Simulation summary

* Sr2FeNiO6 (Fm-3m), neutral missing Ni atom, 40-atom cell: r²SCAN+rVV10 DOS near EF (about ±0.4 eV) 0.544 states/eV per atom, cell spin magnetic moment 18.31 μ_B, largest single-site spin moment (m_max) 2.907 μ_B
* HfTi4NbN6 (Pm), Zr substituting for Ti (site 4 of 4), 1 in 8: OFR2 DOS near EF (about ±0.4 eV) 0.398 states/eV per atom
* Ti2OF5 (Imm2), Sc substituting for Ti, 1 in 8: r2SCAN DOS near EF (about ±0.4 eV) 0.305 states/eV per atom, spin polarization around the Fermi energy 87.86 %, cell spin magnetic moment 3 μ_B, largest single-site spin moment (m_max) 0.513 μ_B
* Zr3NiCu2Al3 (P31m), Fe substituting for Cu, 1 in 6: LDA DOS near EF (about ±0.4 eV) 0.640 states/eV per atom